DFT results

Compound	Space group	Case	Method	Remark	Result
reaction Al(C2H5)2(acac)* → Al(C2H5)(acac)* + C2H5* on Al/Sc-terminated Al3Sc(111)	-	acac: acetylacetonate	rev-vdW-DF2	-	breaking Al-C bond distance at the TS 2.73 angstrom; modulus of the imaginary harmonic frequency of the transition structure on a rigid slab 260 cm⁻¹; net adsorbate charge at the transition state from Bader analysis -2.21 e; zero-point energy contribution to the forward activation barrier -0.05 eV
bare Mo(110)	-	MoCl5 adsorbed on a full inhibitor layer of methanesulfonic acid (bound by MeSO3H → CH3SO3* + ½ H2; 5.9 per nm²), 1.54 nm² cell	transition-state theory on rev-vdW-DF2//r2SCAN+rVV10	not checked against measurements; each molecule is taken to wait as the bound ion; the adsorbed precursor is ionized, so this holds only at about one per cell; with estimated vibrations	Arrhenius activation energy of molecular desorption at 400 °C 1.04 eV; log10(k_des/s⁻¹) for molecular desorption at 250 °C 6.8; log10(k_des/s⁻¹) for molecular desorption at 400 °C 9.1; log10(k_des/s⁻¹) for molecular desorption at 550 °C 10.5
MoS₂ monolayer after replacement of 11.5 S/nm² with 2 O per S	-	reaction S(surface) + O2(g) → 2 O(surface) + 1/2 S2(g), 1.40 nm² cell	rev-vdW-DF2//r2SCAN+rVV10	not checked against measurements; a rebuilt layer, which a real surface needn't reach	average reaction energy from zero to this coverage -1.93 eV
gaseous Ni(CO)3(N2)⁺	-	doublet, cation of: tricarbonyl(dinitrogen)nickel	ωB97X-D3(BJ)	-	distance from the nickel centre to a ligand carbon atom 1.977 angstrom; distance from the nickel centre to a ligand nitrogen atom 2.114 angstrom; smallest angle between two Ni–C bonds at the same Ni atom 101 degrees; θ_max(C–Ni–C) 133 degrees; smallest ∠(C–Ni–N) 98 degrees; θ_max(C–Ni–N) 132 degrees
wurtzite AlN with Hf replacing Al at the 180° domain wall on (101̄0)	-	the zigzag inversion boundary IDB*, charge +1, one defect per 93 Å² of wall, wall moving held flat	r2SCAN+rVV10	not checked against measurements; uncorrected for its images' field, which can attract the wall	domain-wall step barrier through the defect, easier direction 2.855 eV; energy barrier for the DW to step through the point defect, hard direction of motion 2.887 eV; ΔE_barrier for the DW to pass the defect, overall, easier direction 3.179 eV; overall barrier to wall passage through the defect, higher-barrier direction 3.192 eV
F-43m SiGe host with tin incorporated at 3.12% of the germanium lattice positions (7.3×10²⁰ cm⁻³)	-	ordered alloy, periodic array of neutral dopants, at the undoped r2SCAN lattice, no spin-orbit coupling	LAK on r2SCAN geometries	the same calculation in HSE06 missed its lab check	calculated doped-minus-undoped band gap difference using the host-like band edges -0.025 eV
reaction Ni(Me-amd)* → Ni(CH3NC(CH3)NCH2)* + H* on Ni/Si-terminated NiSi(111)	-	Me-amd: N,N'-dimethylacetamidinate	rev-vdW-DF2	this method missed its lab check; the barrier may be too low, as DFT didn't follow the whole path	reaction barrier measured from the adsorbed reactant 1.35 eV
amorphous indium gallium zinc oxide with an atomic ratio of In:Ga:Zn = 3:1:2	-	O atom (bonded to 2 In and 1 Ga at 1.84 to 2.10 Å), defect-free, quenched sample 4	r2SCAN with semicore states	such values missed their lab check; a learned potential made the glass	electric quadrupole coupling constant C_Q of the O-17 nucleus 4.87 MHz
methylated amorphous SiO2 (a model of SiOCH), with 2.8 Si-CH3 and 1.4 OH per nm²	-	reaction O-H* + GeCl4 → O-GeCl3* + HCl, 1.45 nm² cell	r2SCAN+rVV10	not checked against measurements; one patch of a glass that a learned potential made; the slab may have a lower form	final-state energy with products adsorbed, relative to reactants at infinite separation -0.26 eV; overall energy change of reaction from isolated reactants to isolated products 0.03 eV; gaseous product desorption energy 0.29 eV
the gas-phase dissociation Mo(NtBu)(NH2) → Mo(NtBu) + NH2	-	-	r2SCAN-D4//ωB97X-D3(BJ)	not checked against measurements; a ground state's spin is unsure	bond dissociation energy (BDE) at 0 K 4.29 eV
hydroxylated monoclinic HfO2(-111), with 2.3 terminal OH and 2.3 bridging OH per nm²	-	surface O atom (bonded to 3 Hf; 1.3 Å below the surface's top heavy atom; one of 3 alike)	r2SCAN on r2SCAN+rVV10 geometries	-	initial-state Bader charge of O (no core hole) -1.35 e; Bader charge of O with the core hole (hole charge included) -0.81 e
Si dangling bond (three C back bonds) near the interface of SiO₂ with the polar faces of 4H-SiC	-	0.8 Å into the 4H-SiC from interface 1, the Si face, (0001), of 4H-SiC against SiO2, total charge 0, reaction: Si• + HF → Si-F + H	hybrid DFT (HSE06)	one path at one site in one model; the released atom ends up bonded, not free; more than one step, with one saddle converged; not checked against measurements	barrier for the forward reaction 1.30 eV; activation energy of the reverse reaction 2.89 eV
gaseous HfF(NMe2)3	-	name: tris(dimethylamido)fluorohafnium	ωB97X-D3(BJ)	-	Hf–F separation 1.956 angstrom; distance from the hafnium centre to a ligand nitrogen atom 2.030 angstrom; smallest ∠(F–Hf–N) 110 degrees; θ_max(F–Hf–N) 111 degrees; N-Hf-N bond angle 108 degrees
ZrO₂ (polar orthorhombic Pca2₁) doped with Sr on 3.12% of the cation sublattice and charge-balanced by vacancies on 1.56% of O sites	-	stress-free, one quasi-random Zr31SrO63 cell, uniform polarization reversal through the tetragonal structure	DFT (LDA)	not checked against measurements	ΔEsw (switching barrier) 33.3 meV per formula unit; energy offset of the reversed-polarization state from the starting state, without dopant migration 23.3 meV per formula unit; spontaneous polarisation along c, taken as half the switched charge 50.3 μC/cm²
a-Si₃N₄ slab carrying 4.3 F and 4.3 NH per nm² of surface	-	etch step (*N)SiF3 + HF(g) + NH3(g) → *NH + NH3(g) + SiF4(g) (HF breaking the last Si-N back bond, with NH3 as the proton's relay; once the site has reacted with 2 HF), at the Si that starts bonded to F at 1.57, F at 1.58, F at 1.58 and N at 1.67 Å, whose 1.67 Å bond breaks, 1.16 nm² cell	r2SCAN+rVV10	not checked against measurements; its edge-sharing tetrahedra may be unusually reactive; one patch of a glass that a learned potential made; one site of one small amorphous model; the surface is metastable, as it has a lower form	relative energy of the separated products (separated reactants = 0) -0.46 eV; relative energy of the adsorbed product state (separated reactants = 0) -1.14 eV; energy required to desorb both gaseous products 0.68 eV
otherwise H-covered Si(110)	-	reaction F* + H* → HF(g) (recombinative desorption) at two bonded surface atoms (Si-F and Si-H), 1.25 nm² cell	RPBE//r2SCAN+rVV10	not checked against measurements	reaction energy ΔEr to the isolated products 2.72 eV; ΔE_rxn (adsorbed products, before desorption) 2.72 eV; ΔE_des of the gaseous product 0.01 eV
clean Ni(100)	-	etch step HCl(g) → Cl (on 4 Ni) + H (on 2 Ni) (HCl breaking its H-Cl bond), 0.96 nm² cell	r2SCAN+rVV10	-	ΔZPE of reaction (separated reactants → product) 0.01 eV
MnH(CO)₂ → MnH(CO) + CO (gas phase)	-	-	CCSD(T)//ωB97X-D3(BJ)	not checked against measurements; a ground state's spin is unsure; spin-contaminated	bond dissociation energy (BDE) at 0 K 0.65 eV
hexagonal TaSi₂	No. 180	Fᵢ center, most stable site, F taken from HF with release of H2	RPBE on rescaled r2SCAN geometries	not checked against measurements	dissolution energy neglecting zero-point vibrations 4.04 eV; energy of dissolution (r2SCAN ZPVE included) 4.01 eV
a-In-Zn-O (cation ratio In:Zn = 2:1)	-	Zn atom (bonded to 4 O; 2.98 Å from the defect) at an O vacancy holding two H (charge +2; as one H on metal and a hydroxyl; the missing O was bonded to 4 In; nearest metals In at 2.1 Å, In at 2.2 Å, In at 2.7 Å, In at 3.1 Å and In at 3.5 Å)	DFT (r2SCAN)	such values missed their lab check; a learned potential made the glass	zinc-67 quadrupolar coupling C_Q 21.4 MHz; asymmetry parameter of the nuclear quadrupole interaction 0.73
antipolar orthorhombic ZrO₂ (space group Pbca) in which yttrium and silicon substitute for 6.25% and 3.12% of the cations, respectively, and 1.56% of the oxygen sites are left empty to compensate	-	stress-free, one quasi-random Zr29Y2SiO63 cell	HSE06 on r2SCAN+rVV10 geometries	not checked against measurements	highest occupied energy level vs. that of the polar Pca2_1 polymorph, aligned on the anions -0.11 eV; anion-aligned conduction band edge, with the polar Pca21 phase's conduction band edge as zero 0.05 eV
monoclinic Ga₂O₃	-	Ge_Ga–Oᵢ pair, in its lowest form at each charge	DFT (r2SCAN)	not checked against measurements	ΔV_rel (q = -1, EF = EV) 10.9 Å³; trace of the relaxation volume tensor for q = -1, EF at the CBM 3.7 Å³; biaxial strain coefficient of the formation energy ((001) plane, tensile strain positive) in charge state -1, Fermi energy at the valence-band maximum -169 meV/%; first derivative of the defect formation energy with respect to tensile strain, [100] uniaxial stress, q = -1, Fermi level pinned at the top of the valence band -3 meV/%
monoclinic P21/c ZrO₂ with 12.5% cation-site Ga doping and 3.12% of O sites vacant for charge compensation	-	stress-free, one quasi-random Zr28Ga4O62 cell	r2SCAN+rVV10	not checked against measurements	smallest pseudocubic lattice constant 5.075 angstrom; middle pseudocubic lattice parameter 5.201 angstrom; maximum pseudocubic lattice parameter 5.244 angstrom
cubic W	No. 229	under a constant hydrostatic pressure of 8 GPa, in tension along [100], other stresses relaxed, stress and strain counted from the hydrostatic state	DFT (r2SCAN)	-	volumetric strain at a tensile strain of 15% 4.9 %; volumetric strain at a tensile strain of 17.5% 5.1 %